Computed values

| Compound | Symmetry | System | Theory | Remark | Result | measured |
|---|---|---|---|---|---|---|
| ordered In0.75Al0.25P0.25As0.75 | R3m, rhombohedral | uniaxial strain ∥ [1-100]: +1.5% | HSE06 | - | lowest optical phonon at the zone centre (negative if imaginary) 39.84 cm⁻¹ | - |
| ordered K0.5Na0.5Mg0.25Zn0.75P | Fmm2, orthorhombic | uniaxial strain ∥ [100]: +1% | HSE06 | - | lowest optical phonon at the zone centre (negative if imaginary) 93.51 cm⁻¹ | - |
| BiSSbTe2 | Cm, monoclinic | uniaxial strain ∥ [010]: -2% | rVV10 | - | lowest optical phonon at the zone centre (negative if imaginary) 32.23 cm⁻¹ | - |
| ordered Mg0.25Hg0.75Te | Amm2, orthorhombic | - | PBEsol | - | lowest optical phonon at the zone centre (negative if imaginary) 16.97 cm⁻¹ | - |
| HgMg4O6Zn | C2/m, monoclinic | - | PBEsol | - | lowest optical phonon at the zone centre (negative if imaginary) 22.81 cm⁻¹; mean electronic relative permittivity 4.478; long-wavelength refractive index (mean over directions) 2.116 | - |
| Ba2F5Fr | I4/mmm, tetragonal | - | PBEsol | - | lowest optical phonon at the zone centre (negative if imaginary) -58.44 cm⁻¹; mean electronic relative permittivity 2.471; long-wavelength refractive index (mean over directions) 1.572; birefringence (extraordinary less ordinary index) -0.025 | - |
| ordered Cd0.6Zn0.4S0.6Se0.4 | R3m, rhombohedral | - | PET-OMat-S (machine-learned potential) | - | lowest optical phonon at the zone centre (negative if imaginary) 30.00 cm⁻¹; mean lattice thermal conductivity at 300 K 8.725 W/(m K); lattice thermal conductivity across the c axis at 300 K 9.473 W/(m K); mean lattice thermal conductivity at 300 K with a single isotope of each element 9.055 W/(m K) | - |
| ordered In0.375Ga0.625N | P3m1, trigonal | - | PET-OMat-S (machine-learned potential) | - | lowest optical phonon at the zone centre (negative if imaginary) 44.05 cm⁻¹; mean lattice thermal conductivity at 300 K 50.89 W/(m K); lattice thermal conductivity across the c axis at 300 K 62.14 W/(m K); lattice thermal conductivity along the c axis at 300 K 28.40 W/(m K); mean lattice thermal conductivity at 300 K with a single isotope of each element 54.71 W/(m K) | - |
| AgInZn | P-6m2, hexagonal | - | PBEsol | - | lowest optical phonon at the zone centre (negative if imaginary) 25.72 cm⁻¹ | - |
| SeTa2 | P4/nmm, tetragonal | (001) plane strained biaxially by +3%, remaining dimensions unchanged | rVV10 | - | lowest optical phonon at the zone centre (negative if imaginary) 40.90 cm⁻¹ | - |
| Li2SSnTe2 | P3m1, trigonal | - | PBEsol | - | lowest optical phonon at the zone centre (negative if imaginary) 46.13 cm⁻¹ | - |
| Sc2InAlN4 | Pm | +1% uniaxial strain along [010] | PBEsol | - | lowest optical phonon at the zone centre (negative if imaginary) 115.1 cm⁻¹; mean electronic relative permittivity 6.493; long-wavelength refractive index (mean over directions) 2.548 | - |
| CsHNaP | P3m1, trigonal | at 1 GPa | SG4 | - | lowest optical phonon at the zone centre (negative if imaginary) 98.05 cm⁻¹; mean electronic relative permittivity 5.014; long-wavelength refractive index (mean over directions) 2.239 | - |
| ordered WS1.25Se0.75 | Pm, monoclinic | - | rVV10 | - | lowest optical phonon at the zone centre (negative if imaginary) 22.79 cm⁻¹ | - |
| In2IrRh | P4/mmm, tetragonal | - | PBEsol | - | lowest optical phonon at the zone centre (negative if imaginary) 64.41 cm⁻¹ | - |
| ordered ZnS0.8Se0.2 | Cm, monoclinic | - | r2SCAN | - | lowest optical phonon at the zone centre (negative if imaginary) 69.61 cm⁻¹ | - |
| CuAu-type copper indium sulfide | - | - | PET-OMAD-S (machine-learned potential) | - | lowest optical phonon at the zone centre (negative if imaginary) 59.94 cm⁻¹; mean lattice thermal conductivity at 300 K 8.631 W/(m K); lattice thermal conductivity across the c axis at 300 K 9.589 W/(m K); lattice thermal conductivity along the c axis at 300 K 6.714 W/(m K); mean lattice thermal conductivity at 300 K with a single isotope of each element 8.681 W/(m K) | CuInS2 (chalcopyrite, I-42d): thermal conductivity 0.037 W/(cm K) |
| Fe2HgY3 | P4/mmm, tetragonal | - | HISS | not the ground state; doubtful | lowest optical phonon at the zone centre (negative if imaginary) 62.01 cm⁻¹ | - |
| Cu2LaP2 | I4/mmm, tetragonal | - | PET-OMat-S (machine-learned potential) | - | lowest optical phonon at the zone centre (negative if imaginary) 95.50 cm⁻¹ | - |
| ordered In0.25Al0.75Sb | P-43m, cubic | - | r2SCAN | - | lowest optical phonon at the zone centre (negative if imaginary) 54.29 cm⁻¹; mean lattice thermal conductivity at 300 K 22.03 W/(m K); mean lattice thermal conductivity at 300 K with a single isotope of each element 22.37 W/(m K) | - |
| LiNbO3-type ZnGeO3 | R3c | -2% uniaxial strain along [11-20] | PBEsol | - | lowest optical phonon at the zone centre (negative if imaginary) 124.6 cm⁻¹; mean electronic relative permittivity 4.801; long-wavelength refractive index (mean over directions) 2.191 | - |
| C3Ta2Ti | Immm, orthorhombic | - | r2SCAN | - | lowest optical phonon at the zone centre (negative if imaginary) 136.6 cm⁻¹ | - |
| Eu2FeH6 | Fm-3m, cubic | - | MACE-MPA-0 (machine-learned potential) | - | lowest optical phonon at the zone centre (negative if imaginary) 114.6 cm⁻¹ | - |
| ordered Hf0.75Ti0.25RhBi | P-43m, cubic | - | PBEsol | - | lowest optical phonon at the zone centre (negative if imaginary) 70.43 cm⁻¹; birefringence (extraordinary less ordinary index) 0.000 | - |